Computed values

Crystal; System; Functional; RMS displacement of Ca along one axis at 298 K (r2SCAN) [angstrom]
post-perovskite CaO3Pt; element: Ca; r2SCAN, harmonic; 0.073
pyrochlore Ca2O7Ta2; element: Ca; r2SCAN, harmonic; 0.100